Simulation summary

TiHf4AlC2 [P-6m2] was studied in MACE-MPA-0 (machine-learned potential), where its formation energy equals -0.6 eV/atom.